First-principles data

According to ωB97X-D3(BJ), gaseous WO2(OtBu)2 (name: bis(tert-butoxo)dioxotungsten) has a ZPE of 7.080 eV.
At the ωB97X-D3(BJ) level, gaseous VCl3(NHtBu) (name: (tert-butylamido)trichlorovanadium) shows a ZPE of 3.904 eV.
According to ωB97X-D3(BJ), gaseous NbCl5(PMe3)⁻ (doublet, anion of: pentachloro(trimethylphosphine)niobium) has a ZPE of 3.316 eV.
At the ωB97X-D3(BJ) level, gaseous P(SMe)3⁺ (doublet, cation of: tris(methanethiolato)phosphine) shows a ZPE of 3.280 eV.
According to ωB97X-D3(BJ), gaseous GeH3(hmds) (name: (bis(trimethylsilyl)amino)germane) has a ZPE of 6.943 eV.
At the ωB97X-D3(BJ) level, gaseous LaCp2H⁺ (doublet, rearranged, cation of: bis(cyclopentadienyl)hydridolanthanum) shows a ZPE of 4.848 eV.
According to ωB97X-D3(BJ), gaseous VEt3(OH)⁻ (triplet, anion of: triethyl(hydroxo)vanadium) has a ZPE of 5.489 eV.
According to ωB97X-D3(BJ), gaseous YCl2(NHtBu)⁺ (doublet, rearranged, cation of: (tert-butylamido)dichloroyttrium) has a ZPE of 3.796 eV.
According to ωB97X-D3(BJ), gaseous Se(tBu)2⁺ (doublet, cation of: bis(tert-butyl)selenium) has a ZPE of 6.678 eV.
At the ωB97X-D3(BJ) level, gaseous FeCpEt(CO)2⁺ (doublet, cation of: dicarbonyl(cyclopentadienyl)(ethyl)iron) shows a ZPE of 4.604 eV.
At the ωB97X-D3(BJ) level, gaseous SbCl2(NEt2)⁺ (doublet, cation of: dichloro(diethylamido)antimony) (remark: the ion is at best metastable) shows a ZPE of 3.853 eV.
According to ωB97X-D3(BJ), gaseous LaCl2(NHtBu)⁺ (doublet, rearranged, cation of: (tert-butylamido)dichlorolanthanum) has a ZPE of 3.791 eV.